At the r2SCAN level, AgRa<sub>2</sub>O<sub>3</sub> in C2/m shows a ρ<sub>calc</sub> of 8.53 g cm⁻³, an energy above the convex hull of competing phases of -57 meV per atom and a cohesive energy (E<sub>coh</sub>) of 4.29 eV/atom.
According to r2SCAN+rVV10, SnRb<sub>2</sub>O<sub>2</sub> in P2<sub>1</sub>2<sub>1</sub>2<sub>1</sub> has a ρ<sub>calc</sub> of 4.53 g cm⁻³, an energy above the convex hull of competing phases of -24 meV per atom and a cohesive energy (E<sub>coh</sub>) of 3.73 eV/atom.
According to r2SCAN, Be<sub>2</sub>Cu<sub>4</sub>La in I4/mmm has a ρ<sub>calc</sub> of 7.02 g cm⁻³, an energy above the convex hull of competing phases of 146 meV per atom, a cohesive energy (E<sub>coh</sub>) of 3.89 eV/atom and a DOS at the Fermi level of 0.38 per eV per atom.
According to r2SCAN, FeCsF<sub>3</sub> in P4/mmm has a ρ<sub>calc</sub> of 5.27 g cm⁻³, an energy above the convex hull of competing phases of 62 meV per atom and a cohesive energy (E<sub>coh</sub>) of 4.23 eV/atom.
At the r2SCAN level, Au<sub>4</sub>LaNaO<sub>8</sub> in I-4 shows a ρ<sub>calc</sub> of 9.42 g cm⁻³, an energy above the convex hull of competing phases of -79 meV per atom and a cohesive energy (E<sub>coh</sub>) of 4.09 eV/atom.
At the r2SCAN+rVV10 level, MgP<sub>4</sub> in P2<sub>1</sub>/c shows a ρ<sub>calc</sub> of 2.52 g cm⁻³ and a cohesive energy (E<sub>coh</sub>) of 3.60 eV/atom. Experimentally, it has a density of 2.56 g/cm³ (CdP4 type, powder, directly measured density).
At the r2SCAN+rVV10 level, Bi<sub>5</sub>TiDy<sub>3</sub> in Pnma shows a ρ<sub>calc</sub> of 9.76 g cm⁻³, an energy above the convex hull of competing phases of 288 meV per atom and a DOS at the Fermi level of 0.26 per eV per atom.
At the r2SCAN+rVV10 level, jacutingaite-type Pd<sub>2</sub>HgSe<sub>3</sub> shows a ρ<sub>calc</sub> of 8.71 g cm⁻³, an energy above the convex hull of competing phases of -27 meV per atom, a cohesive energy (E<sub>coh</sub>) of 3.33 eV/atom and a DOS at the Fermi level of 0.14 per eV per atom.
At the r2SCAN+U level, Cr<sub>3</sub>K<sub>4</sub>Br<sub>7</sub>F<sub>6</sub> in P-6 shows a ρ<sub>calc</sub> of 3.47 g cm⁻³ and an energy above the convex hull of competing phases of 43 meV per atom.
According to r2SCAN, TiNa<sub>2</sub>N<sub>2</sub> in P4/nmm has a ρ<sub>calc</sub> of 3.31 g cm⁻³ and a cohesive energy (E<sub>coh</sub>) of 4.15 eV/atom.
At the r2SCAN level, α-GaPO4 in P3121 shows a ρ<sub>calc</sub> of 3.55 g cm⁻³, an energy above the convex hull of competing phases of -60 meV per atom and a cohesive energy (E<sub>coh</sub>) of 5.24 eV/atom. Measurements on it find a density of 3.57 g/cm³ (α-quartz homeotype, single crystal, 298 K).
At the r2SCAN level, Ir<sub>2</sub>CeB<sub>2</sub> in I4/mmm shows a ρ<sub>calc</sub> of 12.12 g cm⁻³, an energy above the convex hull of competing phases of 78 meV per atom, a cohesive energy (E<sub>coh</sub>) of 6.87 eV/atom and a DOS at the Fermi level of 0.53 per eV per atom.
According to r2SCAN, Al<sub>4</sub>YGd in F-43m has a ρ<sub>calc</sub> of 4.82 g cm⁻³, an energy above the convex hull of competing phases of 3 meV per atom, a cohesive energy (E<sub>coh</sub>) of 4.32 eV/atom and a DOS at the Fermi level of 0.40 per eV per atom.
At the r2SCAN+rVV10 level, SnLa<sub>2</sub>Te<sub>4</sub> in I-42d shows a ρ<sub>calc</sub> of 6.66 g cm⁻³, an energy above the convex hull of competing phases of 52 meV per atom and a cohesive energy (E<sub>coh</sub>) of 4.51 eV/atom.
According to r2SCAN+rVV10, ZnCu<sub>2</sub>Cl<sub>4</sub> in I-42m has a ρ<sub>calc</sub> of 3.81 g cm⁻³, an energy above the convex hull of competing phases of 29 meV per atom and a cohesive energy (E<sub>coh</sub>) of 3.11 eV/atom.
At the r2SCAN level, NbGaBa<sub>2</sub>O<sub>6</sub> in Fm-3m shows a ρ<sub>calc</sub> of 6.75 g cm⁻³, an energy above the convex hull of competing phases of -5 meV per atom and a cohesive energy (E<sub>coh</sub>) of 5.98 eV/atom.
At the PBE level, La(CN2)Cl in P21/m shows a ρ<sub>calc</sub> of 4.36 g cm⁻³, an energy above the convex hull of competing phases of -22 meV per atom and a cohesive energy (E<sub>coh</sub>) of 6.06 eV/atom.
At the PBE level, V<sub>2</sub>MgH<sub>6</sub> in R-3m shows a ρ<sub>calc</sub> of 3.64 g cm⁻³, an energy above the convex hull of competing phases of 1 meV per atom, a cohesive energy (E<sub>coh</sub>) of 3.07 eV/atom and a DOS at the Fermi level of 0.10 per eV per atom.
At the r2SCAN level, Be<sub>2</sub>NiCo in P4/mmm shows a ρ<sub>calc</sub> of 6.59 g cm⁻³, an energy above the convex hull of competing phases of -1 meV per atom, a cohesive energy (E<sub>coh</sub>) of 4.59 eV/atom and a DOS at the Fermi level of 0.39 per eV per atom.
According to r2SCAN, GaIr<sub>3</sub>YGd in R3m has a ρ<sub>calc</sub> of 13.77 g cm⁻³, an energy above the convex hull of competing phases of 12 meV per atom, a cohesive energy (E<sub>coh</sub>) of 6.27 eV/atom and a DOS at the Fermi level of 0.49 per eV per atom.
At the r2SCAN+rVV10 level, Rb2PoI6 in I4/m shows a ρ<sub>calc</sub> of 4.82 g cm⁻³, an energy above the convex hull of competing phases of -58 meV per atom and a cohesive energy (E<sub>coh</sub>) of 2.37 eV/atom.
At the r2SCAN level, In<sub>8</sub>Co<sub>16</sub>Zr<sub>7</sub>Sc in I4mm shows a ρ<sub>calc</sub> of 8.45 g cm⁻³, an energy above the convex hull of competing phases of 61 meV per atom, a cohesive energy (E<sub>coh</sub>) of 4.57 eV/atom and a DOS at the Fermi level of 0.28 per eV per atom.
At the r2SCAN level, Li<sub>7</sub>Si<sub>2</sub>O<sub>10</sub>As in C2 shows a ρ<sub>calc</sub> of 2.85 g cm⁻³, an energy above the convex hull of competing phases of 36 meV per atom and a cohesive energy (E<sub>coh</sub>) of 5.02 eV/atom.
According to r2SCAN+D4, CuF<sub>2</sub> in Pbcn has a ρ<sub>calc</sub> of 5.00 g cm⁻³ and an energy above the convex hull of competing phases of 6 meV per atom. In experiments on CuF2 (P21/c), the density is 4.85 g/cm³.
According to r2SCAN, K4Te2(CO3) in P-6m2 has a ρ<sub>calc</sub> of 2.86 g cm⁻³, an energy above the convex hull of competing phases of 18 meV per atom and a cohesive energy (E<sub>coh</sub>) of 3.95 eV/atom.
According to r2SCAN, RuCaSi in P4/nmm has a ρ<sub>calc</sub> of 4.68 g cm⁻³, an energy above the convex hull of competing phases of -66 meV per atom and a DOS at the Fermi level of 0.32 per eV per atom.
According to r2SCAN+rVV10, Ge2Te3 in P1 has a ρ<sub>calc</sub> of 4.92 g cm⁻³, an energy above the convex hull of competing phases of 19 meV per atom and a cohesive energy (E<sub>coh</sub>) of 3.16 eV/atom.
According to r2SCAN, Sr3Mn2P2F4 in I4/mmm has a ρ<sub>calc</sub> of 4.35 g cm⁻³, an energy above the convex hull of competing phases of 2 meV per atom and a cohesive energy (E<sub>coh</sub>) of 4.81 eV/atom.
At the PBE level, LiB2O3F in P21 shows a ρ<sub>calc</sub> of 2.71 g cm⁻³, an energy above the convex hull of competing phases of 49 meV per atom and a cohesive energy (E<sub>coh</sub>) of 6.03 eV/atom.
According to PBE, PdCs<sub>2</sub>P<sub>2</sub> in Cmcm has a ρ<sub>calc</sub> of 4.36 g cm⁻³ and a cohesive energy (E<sub>coh</sub>) of 2.97 eV/atom.
At the r2SCAN+U level, Mn<sub>2</sub>LiAsO<sub>6</sub> in P1 shows a ρ<sub>calc</sub> of 4.78 g cm⁻³ and an energy above the convex hull of competing phases of 28 meV per atom.
At the r2SCAN level, Rh2CoSn in I4/mmm shows a ρ<sub>calc</sub> of 10.83 g cm⁻³, a cohesive energy (E<sub>coh</sub>) of 4.98 eV/atom and a DOS at the Fermi level of 0.347 per eV per atom.